First-principles data

Calculations on neutral interstitial N ($\mathrm{N_{i}}$) in F$_{6}$HfLi$_{2}$ (#162) (calculated in a cell of 27 atoms) with DFT-HSE06 yield a maximum atomic displacement in the host lattice of 0.450 angstrom.
With DFT-r2SCAN, we obtain for AsBi$_{3}$Sc$_{4}$ (#65) an electronic density of states near the Fermi level (within about 0.4 eV) of 0.196 states/eV per atom.
Calculations on Cd substituting for In in InSeS (P21/c) (1 in 8) with DFT-r2SCAN yield a lattice constant a of 5.431 angstrom, a cell parameter along the b axis of 8.614 angstrom, a lattice constant c of 6.761 angstrom, a mean dopant-site bond length (CN = 5) of 2.684 angstrom and a ΔV/V (per-atom volumes) of -0.767 %.
Calculations on a (110)-oriented film of Ga$_{2}$PdRu (ca. 9 Å thick, outermost gallium exchanged for aluminum) with v2-sregTM yield a vacuum work function of 4.88 eV.
Calculations on Ge-site Al ($\mathrm{Al_{Ge}}$) in Ge$_{2}$Ru$_{2}$Sr (#139) (1 of 10 replaced) with DFT-r2SCAN yield an energy of substitution of 0.52 eV.
Calculations on Se-site Bi ($\mathrm{Bi_{Se}}$) (site 7 of 7) in Hf$_{3}$SSe$_{7}$Zr (#156) (1 of 21 replaced) with rVV10 yield a calculated E$_{LUMO}$ − E$_{HOMO}$ of 0.000 eV.
With DFT-HSE06, we obtain for TiPdNiSn (F-43m) an electronic density of states near the Fermi level (within about 0.4 eV) of 0.407 states/eV per atom.
With DFT-PBEsol, we obtain for a (10$\bar{1}$1)-oriented film of Cr$_{6}$Ta$_{7}$ (ca. 8 Å thick, outermost chromium exchanged for cobalt) a magnetic moment of 0.07 μB/atom.
With DFT-PBEsol, we obtain for a (1 0 0) slab of GaPtZr$_{4}$ (#97) (13.3 Å thick film) a surface energy of 2.04 J m-2.
With DFT-r2SCAN, we obtain for Cu-site Pt ($\mathrm{Pt_{Cu}}$) (site 2 of 2) in enargite-type Cu$_{3}$PSe$_{4}$ (1 of 12 replaced) a lattice constant a of 7.646 angstrom, a cell parameter along the b axis of 6.723 angstrom, a lattice constant c of 6.382 angstrom and a ΔV/V (per-atom volumes) of 0.508 %.
Calculations on neutral interstitial C ($\mathrm{C_{i}}$) in Fe$_{5}$Hf (#216) (24-atom host supercell, Fe-rich regime) with r2SCAN+rVV10 (remark: doubtful: it includes the strain energy of another functional's geometry) yield a defect formation energy of 1.11 eV.
With PET-OMAD-S (machine-learned potential), we obtain for RuZr$_{4}$ (#2) a compression modulus of 103 GPa.
Calculations on a neutral N vacancy (next to 4 Al) in GaAl2N3 (P31m) (36-atom cell, from the pure elements) with r2SCAN+D4 (remark: doubtful: it includes the strain energy of another functional's geometry) yield a defect formation energy of 7.04 eV.
Calculations on a (0 1 0) slab of B$_{2}$Co$_{2}$Nb (#36) (19.0 Å thick film) with DFT-PBEsol yield a vacuum work function of 4.54 eV.
Calculations on a neutral O monovacancy ($\mathrm{V_{O}}$) (site 3 of 4) in Mg$_{7}$NiO$_{8}$ (#123) (calculated in a cell of 32 atoms) with BLYP+U yield a total spin moment per cell of 4 μB and a max. atomic spin moment m$_{s}$ of 1.727 μB.
With DFT-r2SCAN, we obtain for Pd-site Li ($\mathrm{Li_{Pd}}$) (next to 4 Mo and 8 Pd) in MgMoPd$_{6}$ (#123) (1 of 24 replaced) an energy of substitution of 0.21 eV.